Calculated properties

formula & functional & remark & highest-frequency Γ mode without LO–TO splitting [cm⁻¹] \\
\hline
CuPt-ordered In$_{0.5}$Ga$_{0.5}$Sb & PET-OMat-S (machine-learned potential) & without LO-TO splitting & 193 \\